O-Zr glass (33.3 at.% Zr, balance O), Pt substituting for Zr, site average; hybrid DFT (HSE06) (remark: this method missed its lab check; a learned potential made the glass); vertical defect level above Ev, charge state -3 to -2: 2.59 eV; EC − Et, vertical transition -3 → -2: 2.62 eV; vertical defect level above Ev, charge state -4 to -3: 2.34 eV; EC − Et, vertical transition -4 → -3: 2.84 eV